DFT results

Within rev-vdW-DF2, the transition state for diffusion of O into the Si/Ti-terminated C54-TiSi2(131) surface (axes a < b < c, 1.4 O atoms/nm², between its most stable site up to 2.15 Å deep and that 2.15 to 4.3 Å deep) is found to have an O z-coordinate relative to the top atoms of the clean slab (positive towards vacuum) of -1.95 angstrom, a closest oxygen–silicon contact distance of 1.78 angstrom, a closest oxygen–titanium contact distance of 1.98 angstrom and a Bader net atomic charge Q(O) of -1.54 e.
Within rev-vdW-DF2, O occupying an interstitial site under the Ni-terminated (100) surface of delta-Ni2Si (axes b < a < c, 1.9 O atoms/nm², most stable site 2.15 to 4.3 Å deep) is found to have an O z-coordinate relative to the top atoms of the clean slab (positive towards vacuum) of -4.43 angstrom, a closest oxygen–silicon contact distance of 1.77 angstrom, a closest oxygen–nickel contact distance of 2.03 angstrom and a Bader net atomic charge Q(O) of -1.52 e.